Simulation summary

Crystal	Space group	Method	Remark	Result
Sc₄InSnN₂	P6̄m2, no. 187	DFT-r2SCAN	-	calculated bandgap energy 0.0 eV
MgTl₂Pb	P4/nmm, no. 129	DFT-r2SCAN	-	mean atomic volume 28 Å3/atom
PrRu₂Al₁₀	Cmcm, no. 63	DFT-r2SCAN	metallic, and in good metals electrons carry most of the heat	Pugh's ductility index (B/G) 1.55; speed of sound (longitudinal) 6.87 km/s; transverse elastic wave velocity v_t 4.04 km/s; Debye-averaged speed of sound 4.48 km/s; T_D 525 K; minimum lattice thermal conductivity 1.3 W/m-K
ZrAu₄Al₃	R3̄m, no. 166	DFT-r2SCAN	-	unscreened Drude plasma frequency ħω_p 4.66 eV; lowest of the three principal unscreened plasma energies 3.88 eV; lowest plasmon frequency 15.12 eV; −ε_1/ε_2 at 633 nm 0.21; solar absorptance of an opaque sample 37 %; fraction of daylight transmitted by a 10-nm-thick film 18 %